Simulation summary

(101)-oriented alpha-cristobalite SiO$_2$ with 4.9 Q3 Si-OH surface sites per nm², band of the Si-O stretch of OH bonded to Si (mixed with the motion of the slab's own bonds; one mode per cell) at the reacting site before the step O-HfBr3* + H2S → O-HfBr2(SH)* + HBr (earlier: HfBr4 binds at O-H and loses Br as HBr), cell area 1.6 nm² by r²SCAN+rVV10 (remark: not checked against measurements) → IR intensity per cell with the field normal to the surface 15 km/mol